Bi on Mg's site in MgAl2O4 spinel (Fd-3m) was studied in HSE06 (remark: spin-orbit coupling matters here, and is left out; the host's gap may be too narrow), where its transition level ε(+2/+1) measured from the VBM equals 1.64 eV, its transition level ε(+2/+1) measured down from the CBM equals 5.55 eV, its transition level ε(+1/0) measured from the VBM equals 5.77 eV, its transition level ε(+1/0) measured down from the CBM equals 1.41 eV, its transition level ε(0/−1) measured from the VBM equals 6.41 eV and its transition level ε(0/−1) measured down from the CBM equals 0.77 eV.

The (Ga_In–Va_In) defect complex in c-In₂O₃ (on In bonded to 6 O at 2.19 Å on average and In bonded to 6 O at 2.19 Å on average, magnetization 2 μB per cell at charge +1 and 1 μB per cell at charge 0) was studied in r2SCAN (remark: the same atoms are lower as another defect; this method missed its lab check), where its transition level ε(+1/0) measured from the VBM equals 0.28 eV and its transition level ε(+1/0) measured down from the CBM equals 1.39 eV.

Within r2SCAN, the point defect Ag_Si in 3C-SiC (F4̄3m, No. 216) (ground-state configuration in each charge state) (remark: the spin is unsure; not checked against measurements) is found to have a transition level ε(0/−1) measured from the VBM of 1.30 eV, a pressure coefficient of the energy separation from the VBM up to the (0/-1) level of 3 meV/GPa and a d(E_C − E_T)/dp, 0/-1 level of -6 meV/GPa.

Within DD-RSH-CAM, the point defect Ruᵢ in ordered Mg₀.₅Zn₀.₅O (Pmc2₁, No. 26) (ordered alloy) (remark: a lower state may be missing; less sure for a partly filled d or f shell; a charge may not be stable; the host's gap may be too wide; this method missed its lab check) is found to have a transition level ε(+2/+1) measured from the VBM of 4.44 eV, a transition level ε(+2/+1) measured down from the CBM of 1.29 eV, a transition level ε(+1/0) measured from the VBM of 4.63 eV and a transition level ε(+1/0) measured down from the CBM of 1.11 eV.

Within HSE06, the point defect Ag_In in zincblende InP (N↑ − N↓ equivalent to 1 μB at q = -1 and 0 μB at q = -2) is found to have a transition level ε(−1/−2) measured from the VBM of 0.64 eV and a transition level ε(−1/−2) measured down from the CBM of 0.71 eV.

Within r²SCAN with HSE06 band edges, the point defect Co_Ta in ferroelectric LiTaO₃ (remark: less sure for a partly filled d or f shell; a charge may not be stable; the host's gap is unsure; this method missed its lab check) is found to have a transition level ε(+1/0) measured from the VBM of 1.42 eV, a transition level ε(+1/0) measured down from the CBM of 4.02 eV, a transition level ε(0/−1) measured from the VBM of 1.61 eV and a transition level ε(0/−1) measured down from the CBM of 3.83 eV.

Ti interstitial in a-SiO₂ (averaged over the lowest-energy site in each cell) was studied in DD-PBE0 on r²SCAN geometries (remark: not checked against measurements; a learned potential made the glass), where its transition level ε(+3/+2) measured from the VBM equals 3.30 eV and its transition level ε(+2/+1) measured from the VBM equals 5.73 eV.

The (Va_N–Hᵢ) defect complex in β-Si₃N₄ (N site surrounded by 3 Si atoms averaging 1.74 Å away, m_tot(q = 0) = 0 μB, m_tot(q = -1) = 1 μB, q = 0 not in its ground-state configuration) was studied in DD-r²SCAN (remark: one charge is never the lowest (negative U)), where its transition level ε(0/−1) measured from the VBM equals 4.46 eV and its transition level ε(0/−1) measured down from the CBM equals 2.49 eV.

Within r²SCAN with HSE06 band edges, the point defect Pt_Sc in C-type Sc₂O₃ (Wyckoff position 24d, coordinated by 6 O at an average distance of 2.12 Å) (remark: spin-orbit coupling matters here, and is left out; less sure for a partly filled d or f shell; the host's gap may be too narrow) is found to have a transition level ε(+2/+1) measured from the VBM of 1.00 eV, a transition level ε(+2/+1) measured down from the CBM of 4.69 eV, a transition level ε(−1/−3) measured from the VBM of 4.05 eV and a transition level ε(−1/−3) measured down from the CBM of 1.65 eV.

The point defect Taᵢ in ordered Mg₀.₅Zn₀.₅Se (P4̄m2, No. 115) (ordered alloy) was studied in r²SCAN+rVV10 with HSE06 band edges (remark: a lower state may be missing; spin-orbit coupling matters here, and is left out; less sure for a partly filled d or f shell; a charge may not be stable; an unsure finite-size correction; the host's gap may be too narrow), where its transition level ε(+4/+3) measured from the VBM equals 0.09 eV and its transition level ε(+4/+3) measured down from the CBM equals 2.85 eV.

Within HSE06 on r²SCAN geometries, one extra Ag atom in phosphosilicate glass whose P:Si atomic ratio is 1:8 (averaged over the lowest-energy site in each cell) (remark: not checked against measurements; the glass is a bond-switching model; an electronic state is unsure; inside a band) is found to have a transition level ε(+2/+1) measured from the VBM of -0.38 eV.

The (C_O–Va_O) defect complex in alpha-quartz SiO₂ (P3₂21, No. 154) (N↑ − N↓ equivalent to 0 μB at q = +2 and 1 μB at q = +1) was studied in HISS (remark: an unsure charge correction; this method missed its lab check), where its transition level ε(+2/+1) measured from the VBM equals 1.66 eV and its transition level ε(+2/+1) measured down from the CBM equals 7.31 eV.

Within HSE06, Se on Si's site next to Se on Si's site in diamond cubic Si (Fd-3m) (in its lowest form at each charge) is found to have a transition level ε(+2/+1) measured from the VBM of 0.75 eV, a pressure coefficient of the energy separation from the VBM up to the (+2/+1) level of -9 meV/GPa and a d(E_C − E_T)/dp, +2/+1 level of -8 meV/GPa.

Within HSE06, the point defect Ir_Zn in ordered Mg₀.₁₂₅Zn₀.₈₇₅Se (F4̄3m, No. 216) (chemically ordered alloy, 4b site, 4 Se neighbors, mean bond length 2.47 Å) (remark: spin-orbit coupling matters here, and is left out; less sure for a partly filled d or f shell; a charge may not be stable; the host's gap may be too narrow) is found to have a transition level ε(+2/+1) measured from the VBM of 0.20 eV and a transition level ε(+2/+1) measured down from the CBM of 2.29 eV.

The point defect Sn_S in stibnite Sb₂S₃ (Pnma, No. 62) (Wyckoff position 4c, coordinated by 3 Sb at an average distance of 2.75 Å) was studied in DD-RSH-CAM (remark: a charge may not be stable; an unsure finite-size correction), where its transition level ε(+6/+4) measured from the VBM equals 0.19 eV and its transition level ε(+6/+4) measured down from the CBM equals 1.62 eV.

N on O's site next to Sr on Hf's site in HfZrO4 (Pc) (an ordered alloy, in its lowest form at each charge) was studied in r2SCAN (remark: not checked against measurements), where its transition level ε(+1/0) measured from the VBM equals 1.27 eV, its pressure coefficient of the energy separation from the VBM up to the (+1/0) level equals 10 meV/GPa and its d(E_C − E_T)/dp, +1/0 level equals 3 meV/GPa.